{"compound": "tellurium dioxide", "space_group": "P212121, orthorhombic", "method": "r2SCAN+D4", "density ρ [g cm⁻³]": 5.75, "energy above the lowest-energy combination of other phases [meV/atom]": -60, "measured": "TeO2 (tetragonal 422, P41212): density = 5990 kg/m³"}
{"compound": "AlSiCN", "space_group": "Pmn21, orthorhombic", "method": "r²SCAN", "density ρ [g cm⁻³]": 3.24, "E_coh per atom [eV/atom]": 6.08}
{"compound": "Pb2TiPoO6", "space_group": "R3m, rhombohedral", "method": "HSE06", "static εr": 40.5}
{"compound": "Y2Sc2Te3Se2S2", "space_group": "P-1, triclinic", "system": "temperature: 600, bands: hse06, carriers: holes, doping: 19", "method": "strained cells' levels (r2SCAN, without spin-orbit coupling)", "deformation potential constant for holes [eV]": 6.6}
{"compound": "NaZn9Ga2", "space_group": "I41/amd, tetragonal", "method": "isotropic Eliashberg theory in r2SCAN", "superconducting transition temperature from isotropic Eliashberg theory [K]": 0.7}
{"compound": "lutetium borate(13-42) surface", "space_group": "P63/m, hexagonal", "method": "r²SCAN", "surface energy σ [J m⁻²]": 1.05}
{"compound": "AlTiTaO6", "space_group": "P42nm", "method": "TASK", "theoretical TASK lowest direct band gap minus fundamental band gap [eV]": 0.00}
{"compound": "Mo3O7F2", "space_group": "Amm2", "system": "wavelength: 555, thickness: 200", "method": "PBEsol, for the best-conducting or the mean polarisation", "lowest plasmon resonance energy (max-conductivity or avg. polarization) [eV]": 1.84}
{"compound": "Ni3Pt3Rh4Ir2O18", "space_group": "P3, trigonal", "method": "Meep, on r2SCAN+U with the gap of HSE06", "polarization extinction ratio (PER) of the wire grid at 365 nm [dB]": 30.7, "wire-grid polarizer transmittance at 365 nm [%]": 65}
{"compound": "Li2BeGeS4", "space_group": "I-4, tetragonal", "method": "r²SCAN", "theoretical bandgap energy [eV]": 3.17}
{"compound": "CaIrSi3", "space_group": "I4mm, tetragonal", "method": "r²SCAN", "E_form [eV/atom]": -0.67}
{"compound": "Li2Ni19Si6O32", "space_group": "R3m, rhombohedral", "method": "harmonic phonons (r2SCAN, with PBEsol+U's Born charges)", "DFT-r2SCAN zero point energy [meV/atom]": 75.1, "highest phonon frequency calculated with r2SCAN [cm⁻¹]": 1028, "ω_min at cell-doubling q-points (r2SCAN, negative if imaginary) [cm⁻¹]": 37, "ω_upper/ω_lower of the lowest phonon gap (r2SCAN, 1 if none)": 1.05}